We ran HSE06 on r²SCAN geometries on an In atom (bonded to 6 O; 3.56 Å from the defect) at an O vacancy (charge +2; the missing O was bonded to 2 In and 2 Zn; nearest metals Zn at 2.1 Å, In at 2.3 Å, Zn at 2.5 Å, In at 3.0 Å and In at 3.6 Å) in amorphous indium-zinc oxide (1:1 In:Zn) (remark: such values missed their lab check, which had only other elements; a learned potential made the glass; includes a lasting rearrangement of the glass) and found that its quadrupole coupling C_Q of ¹¹⁵In is 199 MHz.
When an In atom (bonded to 6 O; 3.75 Å from the defect) at an O vacancy (charge +2; the missing O was bonded to 2 In and 1 Ga; nearest metals Ga at 1.3 Å, In at 2.4 Å, In at 2.5 Å, Zn at 2.9 Å and In at 3.3 Å) in amorphous In-Ga-Zn oxide (In:Ga:Zn = 10:1:1) is calculated with DFT (r2SCAN) (remark: such values missed their lab check, which had only other elements; a learned potential made the glass; includes a lasting rearrangement of the glass; the sign means little, as η is near 1), the quadrupole coupling C_Q of ¹¹⁵In is -219 MHz and the field-gradient asymmetry η is 0.90.
When an In atom (bonded to 5 O; to 6 O without the defect; 2.43 Å from the defect) at an O vacancy (charge 0; the missing O was bonded to 2 In, 1 Ga and 1 Zn; nearest metals In at 1.7 Å, Ga at 1.8 Å, Zn at 2.2 Å, In at 2.4 Å and In at 3.4 Å) in In-Ga-Zn oxide (amorphous, 3:2:1 metal atomic ratio) is calculated with DFT (r2SCAN) (remark: such values missed their lab check, which had only other elements; a learned potential made the glass), the quadrupole coupling C_Q of ¹¹⁵In is -263 MHz and the field-gradient asymmetry η is 0.43.
We ran LAK on r²SCAN geometries on an In atom (bonded to 5 O; to 6 O without the defect; 2.38 Å from the defect) at an O vacancy holding one H (charge -1; as H on metal; the missing O was bonded to 2 In and 1 Ga; nearest metals Ga at 1.8 Å, In at 2.0 Å, In at 2.4 Å, In at 3.4 Å and In at 3.5 Å) in amorphous indium-gallium oxide (2:1 In:Ga) (remark: such values missed their lab check, which had only other elements; a learned potential made the glass; it may ionize in a larger cell; metals trap two of the electrons, and in HSE06 such forms are almost never as stable as charge +1; includes a lasting rearrangement of the glass) and found that its quadrupole coupling C_Q of ¹¹⁵In is 341 MHz.
When an In atom (with a share of the trapped electrons; neighbours O at 2.10, 2.21, 2.23 and 2.56 Å; nearest metal Zn at 2.57 Å; 2.73 Å from the defect) at interstitial H (charge -1; as a hydroxyl; nearest metals Zn at 2.4 Å, Zn at 2.4 Å, Zn at 2.4 Å, Ga at 2.6 Å and In at 2.7 Å) in In-Ga-Zn oxide (amorphous, 1:3:2 metal atomic ratio) is calculated with DFT (r2SCAN) (remark: such values missed their lab check, which had only other elements; a learned potential made the glass; metals trap two of the electrons, and in HSE06 such forms are almost never as stable as charge +1; includes a lasting rearrangement of the glass), the quadrupole coupling C_Q of ¹¹⁵In is -424 MHz and the field-gradient asymmetry η is 0.18.
When an In atom (bonded to 6 O; 3.30 Å from the defect) at interstitial H (charge -1; as a hydroxyl; nearest metals Ga at 2.3 Å, In at 2.7 Å, In at 2.8 Å, In at 2.9 Å and In at 3.1 Å) in amorphous indium-gallium oxide (3:1 In:Ga) is calculated with HSE06 on r²SCAN geometries (remark: such values missed their lab check, which had only other elements; a learned potential made the glass; metals trap two of the electrons, and in HSE06 such forms are almost never as stable as charge +1; includes a lasting rearrangement of the glass), the quadrupole coupling C_Q of ¹¹⁵In is 245 MHz.
We ran DFT (r2SCAN) on an In atom (bonded to 6 O; 3.67 Å from the defect) at an O vacancy (charge 0; the missing O was bonded to 4 In; nearest metals In at 1.7 Å, In at 2.0 Å, In at 2.3 Å, In at 2.7 Å and In at 3.4 Å) in a-In2O3 (remark: such values missed their lab check, which had only other elements; a learned potential made the glass) and found that its quadrupole coupling C_Q of ¹¹⁵In is 131 MHz and its field-gradient asymmetry η is 0.67.
When an In atom (bonded to 5 O and 1 H; to 6 O without the defect; 2.08 Å from the defect) at an O vacancy holding two H (charge +2; as one H on metal and a hydroxyl; the missing O was bonded to 1 In and 2 Zn; nearest metals Zn at 1.9 Å, Zn at 2.0 Å, In at 2.1 Å, In at 3.3 Å and Ga at 3.4 Å) in amorphous In-Ga-Zn oxide (In:Ga:Zn = 3:1:2) is calculated with DFT (r2SCAN) (remark: such values missed their lab check, which had only other elements; a learned potential made the glass; the sign means little, as η is near 1), the quadrupole coupling C_Q of ¹¹⁵In is 39 MHz and the field-gradient asymmetry η is 0.96.
We ran LAK on r²SCAN geometries on an In atom (bonded to 5 O; 3.73 Å from the defect) at two interstitial H from a split H2 (charge 0; as one H on metal and a hydroxyl; the metals nearest to either H are In at 1.8 Å, Zn at 2.3 Å, In at 2.6 Å, In at 2.8 Å and In at 3.2 Å) in amorphous indium-zinc oxide (5:1 In:Zn) (remark: such values missed their lab check, which had only other elements; a learned potential made the glass) and found that its quadrupole coupling C_Q of ¹¹⁵In is 242 MHz.
We ran DFT (r2SCAN) on an In atom (neighbours O at 2.07, 2.08, 2.09, 2.11 and 2.20 Å; nearest metal In at 2.98 Å; 2.6 Å from the defect) at interstitial H (charge +1; as a hydroxyl; nearest metals In at 2.5 Å, In at 2.6 Å, Ga at 2.9 Å, In at 3.2 Å and In at 3.5 Å) in low-density amorphous structure of InGaZnO4 at 5.53 grams per cubic centimetre (remark: such values missed their lab check, which had only other elements; a learned potential made the glass) and found that its quadrupole coupling C_Q of ¹¹⁵In is 203 MHz and its field-gradient asymmetry η is 0.64.
We ran DFT (r2SCAN) on an In atom (bonded to 6 O; 3.89 Å from the defect) at an O vacancy holding one H (charge +1; as H on metal; the missing O was bonded to 2 Ga and 1 Zn; nearest metals Ga at 1.7 Å, Zn at 2.2 Å, Ga at 2.2 Å, Zn at 2.8 Å and Ga at 3.2 Å) in In-Ga-Zn oxide (amorphous, 2:3:1 metal atomic ratio) (remark: such values missed their lab check, which had only other elements; a learned potential made the glass; includes a lasting rearrangement of the glass) and found that its quadrupole coupling C_Q of ¹¹⁵In is 127 MHz and its field-gradient asymmetry η is 0.75.
We ran DFT (r2SCAN) on an In atom (bonded to 5 O; 2.51 Å from the defect) at an O vacancy (charge +2; the missing O was bonded to 3 In and 1 Zn; nearest metals Zn at 2.1 Å, In at 2.4 Å, In at 2.5 Å, In at 3.0 Å and Zn at 3.7 Å) in amorphous indium-zinc oxide (2:1 In:Zn) (remark: such values missed their lab check, which had only other elements; a learned potential made the glass; includes a lasting rearrangement of the glass) and found that its quadrupole coupling C_Q of ¹¹⁵In is -388 MHz and its field-gradient asymmetry η is 0.58.